Calculated properties

Li2CaBr4 (C2/m), (110) surface, 12.1 Å film by DFT-PBEsol => electron affinity 2.55 eV
Ba2InO3Br(100) slab (P4/nmm, No. 129), 4.2 Å film by DFT-r2SCAN => ionisation energy 5.43 eV